Calculations on ScYAl2O6 (space group I-42m) with SevenNet-0+D3(BJ) (machine-learned potential) yield a volume of 9.8 Å³/atom.